First-principles data

Crystal	System	Theory	Remark	Absolute difference in E_vac between the top and bottom surfaces [eV]	IP − IP_bare (each from the bulk valence band edge and averaged over both faces) [eV]
freestanding (001)-oriented antipolar Pbca Hf0.5Zr0.5O2 thin film with a thickness of 6 cation layers	indices defined for lattice constants 10.0, 5.2, 5.1 Å, hafnium and zirconium occupying alternate planes, double-sided adsorption with 5 H2O per side in a 53 Å² cell	r²SCAN+rVV10	not checked against measurements; some molecules are loosely bound and turn easily; sensitive to the arrangement of H	0.01	-0.78